Within optB88-vdW, Cu2O in Pn-3m (+2.25% uniaxial strain along [111]) is found to have an E(ε) − E(0) of -0.185 meV atom⁻¹ and an axial stress under uniaxial loading (tensile positive) of 0.009 GPa.

Zn4SSeTe2 in Cm (-3% uniaxial strain along [010]) was studied in GGA-PBEsol, where its E(ε) − E(0) equals 5.277 meV atom⁻¹ and its axial stress under uniaxial loading (tensile positive) equals -2.355 GPa.

GaAlN2 in P-4m2 (+1.6% biaxial strain in the (001) plane, other dimensions held) was studied in r²SCAN, where its E(ε) − E(0) equals 7.357 meV atom⁻¹ and its mean in-plane stress (negative in compression) equals 6.805 GPa.

Mg2ZnN2 in I4/mmm (-1% uniaxial strain along [100]) was studied in TM, where its E(ε) − E(0) equals 1.052 meV atom⁻¹ and its axial stress under uniaxial loading (tensile positive) equals -2.647 GPa.

Within GGA-PBEsol, chalcopyrite CuInS2 in I-42d (+3% biaxial strain in the (001) plane) is found to have an E(ε) − E(0) of 8.009 meV atom⁻¹ and a mean in-plane stress (negative in compression) of 2.038 GPa.

tetragonal scheelite BiVO4 in I41/a (-1% uniaxial strain along [001]) was studied in GGA-PBEsol, where its E(ε) − E(0) equals 0.487 meV atom⁻¹ and its axial stress under uniaxial loading (tensile positive) equals -1.254 GPa.

Within MACE-MPA-0 (machine-learned potential), La2CoNiO6 in R-3 (+2.4% shear strain between [11-20] and [1-100]) is found to have an E(ε) − E(0) of 1.120 meV atom⁻¹ and a shear stress of 1.240 GPa.

Within r²SCAN, ordered Mg0.2Cd0.8Te in R3m (+1.5% uniaxial strain along [1-100]) is found to have an E(ε) − E(0) of 0.977 meV atom⁻¹ and an axial stress under uniaxial loading (tensile positive) of 0.602 GPa.